Computed values

Q: What does MACE-MPA-0 (machine-learned potential) give for YHfIrZn in F-43m?
A: The G<sub>VRH</sub> is 20.71 GPa, the isotropic Young's modulus in the Voigt–Reuss–Hill (VRH) scheme is 58.71 GPa, the C<sub>11</sub> is 155.8 GPa, the C<sub>12</sub> is 99.74 GPa, the C<sub>44</sub> is 16.88 GPa and the ν<sub>H</sub> is 0.417.

Q: What does PET-OMat-S (machine-learned potential) give for GaGe2P in I-42d?
A: The G<sub>VRH</sub> is 39.87 GPa, the isotropic Young's modulus in the Voigt–Reuss–Hill (VRH) scheme is 97.66 GPa, the C<sub>11</sub> is 98.13 GPa, the C<sub>12</sub> is 39.41 GPa, the C<sub>13</sub> is 39.99 GPa and the C<sub>33</sub> is 97.32 GPa.

Q: What does GGA-PBEsol give for Al<sub>3</sub>GaN<sub>4</sub> in P-43m?
A: The G<sub>VRH</sub> is 115.7 GPa, the isotropic Young's modulus in the Voigt–Reuss–Hill (VRH) scheme is 290.7 GPa, the highest Gamma-point phonon wavenumber of the calculated cell is 702.6 cm^-1, the enthalpy of mixing ΔH<sub>mix</sub> from the F-43m end members GaN and AlN is 0.704 meV/atom, the ν<sub>H</sub> is 0.256 and the estimated Vickers hardness (empirical correlation) is 17.47 GPa.

Q: What does EAM (force field) give for Co<sub>4</sub>Ti<sub>3</sub>Ni in Im-3m?
A: The G<sub>VRH</sub> is 30.16 GPa, the isotropic Young's modulus in the Voigt–Reuss–Hill (VRH) scheme is 84.23 GPa, the C<sub>11</sub> is 136.7 GPa, the C<sub>12</sub> is 134.6 GPa, the C<sub>44</sub> is 95.47 GPa and the ν<sub>H</sub> is 0.396.

Q: What does PET-OMat-S (machine-learned potential) give for Sn2Bi2Te5 in Cm?
A: The G<sub>VRH</sub> is 14.38 GPa, the isotropic Young's modulus in the Voigt–Reuss–Hill (VRH) scheme is 36.27 GPa, the ν<sub>H</sub> is 0.262, the longitudinal acoustic velocity (polycrystalline average) is 2.608 km/s, the aggregate shear-wave velocity V<sub>S</sub> is 1.482 km/s and the Debye temperature from elastic constants is 147.9 K.

Task: estimate the PET-OMAD-S (machine-learned potential) result for AgGa<sub>2</sub>Ge in P4/mmm.
Answer: G<sub>VRH</sub> 4.53 GPa, isotropic Young's modulus in the Voigt–Reuss–Hill (VRH) scheme 13.31 GPa, C<sub>11</sub> 74.11 GPa, C<sub>12</sub> 69.71 GPa, C<sub>13</sub> 63.81 GPa and C<sub>33</sub> 79.54 GPa

Q: What does PBE0 give for CdHgZn2Te3Se in Cm?
A: The G<sub>VRH</sub> is 19.59 GPa, the isotropic Young's modulus in the Voigt–Reuss–Hill (VRH) scheme is 51.54 GPa, the highest Gamma-point phonon wavenumber of the calculated cell is 181.0 cm^-1, the enthalpy of mixing ΔH<sub>mix</sub> from the P-42m end members CdHgZn<sub>2</sub>Se<sub>4</sub> and CdHgZn<sub>2</sub>Te<sub>4</sub> is 12.60 meV/atom, the ν<sub>H</sub> is 0.316 and the longitudinal acoustic velocity (polycrystalline average) is 3.429 km/s.

Q: What does PET-OMAD-S (machine-learned potential) give for SnSiS<sub>2</sub>Se<sub>2</sub> in C2?
A: The G<sub>VRH</sub> is 10.76 GPa, the isotropic Young's modulus in the Voigt–Reuss–Hill (VRH) scheme is 26.66 GPa, the ν<sub>H</sub> is 0.239, the longitudinal acoustic velocity (polycrystalline average) is 2.848 km/s, the aggregate shear-wave velocity V<sub>S</sub> is 1.668 km/s and the Debye temperature from elastic constants is 185.0 K.